DFT results

| Crystal | Space group | System | Functional | Remark | Result |
|---|---|---|---|---|---|
| cubic cobalt disilicide | Fm-3m, #225 | off-stoichiometric, +0.2 at.% Si | PBEsol + dilute-defect thermodynamics | the same calculation in r2SCAN missed its lab check on diffusion in compounds | sum of effective vacancy formation energy and migration energy for diffusion via Co vacancies at 300 °C 2.93 eV; sum of effective vacancy formation energy and migration energy for diffusion via Si vacancies at 300 °C 4.42 eV; total effective activation energy Q for diffusion by the Si antisite/vacancy defect pair at 300 °C, sum of formation and migration terms 2.56 eV; Q_eff for diffusion via divacancies at 300 °C, E_f + E_m 3.84 eV; Q_eff (300 °C, Co interstitial, formation + migration) 3.47 eV; Q_eff (300 °C, Si interstitial, formation + migration) 3.80 eV |
| (Sc, Ta) co-doped rutile TiO2 with 4 Sc and 4 Ta on Ti sites in 8 formula units | - | minimum-energy configuration among those examined, no residual stress, sp. gr. P-421m | LDA | not checked against measurements | theoretical E_gap 3.14 eV |
| rutile titanium(IV) oxide | P4_2/mnm, #136 | oxygen–titanium divacancy, charge -1, spin 1/2, about C1 symmetry, nucleus: O with 2 Ti at 1.75 to 1.86 Å, 2.77 Å from the atom with the most spin | r²SCAN on HSE06 geometries | this charge is never the stable one | ¹⁷O quadrupolar coupling constant C_Q -0.83 MHz; net unpaired spin inside the atomic Voronoi polyhedron 0.029 electrons |
| amorphous In-Ga-Zn oxide (In:Ga:Zn = 5:1:6) | - | O vacancy (charge +1; the missing O was bonded to 4 Zn; nearest metals Zn at 1.8 Å, Zn at 1.8 Å, Zn at 1.9 Å, Zn at 2.1 Å and Ga at 3.4 Å) | LAK on r²SCAN geometries | not checked against measurements; a learned potential made the glass; it may ionize in a larger cell; this form is never the stable one in HSE06 | overall ESR hyperfine broadening from In, Ga and H nuclei (standard deviation σ) 16.1 mT; rms EPR linewidth ΔB_rms (whole pattern, In, Ga and H hyperfine structure, top-contributing nucleus left out) 12.6 mT; normalized participation ratio of the spin density (~160-atom cell) 0.089 |
| cubic elemental tantalum | Im-3m, #229 | [1-11] step on the (110) surface, stepped (5 4 -1) face without reconstruction, monolayer steps, 12.1 Å terrace width, 8-coordinate Ta atom counting bonds up to 3.41 Å | PBEsol | - | displacement Δz from the ideal bulk site along the outward normal of the vicinal surface -0.21 angstrom; average change from bulk in the lengths of bonds to neighboring atoms -3.1 %; ε_d − E_F (occupied states only) -1.53 eV |
| gas-phase reaction HfPhCl3 → HfCl3 + Ph | - | - | CCSD(T)//PBE0-D3(BJ) | not checked against measurements | BDE at 298 K 364.0 kJ/mol |
| adsorbate-free TiN(100) paired with non-crystalline HfO2 bearing 6.7 OH per square nanometre | - | initial uptake of MoO2Cl2 after the inhibitor (dimethylamino)trimethylsilane (100 Pa; a layer with a one-molecule gap in each cell wherever it stays), precursor partial pressure 10 Pa | transition-state theory on rev-vdW-DF2//r²SCAN+rVV10 (no better than guessing on published processes) | this method missed its lab check on sticking probabilities; first steps on ideal surfaces, not a film's selectivity; one patch of a glass that a learned potential made; this approach missed its lab check on selectivity | log10 of the uptake rate on TiN(100) over that on HfO2 at 250 °C 0.6 |
| cubic gold | Fm-3m, #225 | suspended 1.47 nm diameter [111]-oriented nanowire, 69 atoms per unit cell | PBEsol on rescaled r²SCAN geometries | - | density of states at the Fermi level 0.367 states/(eV atom) |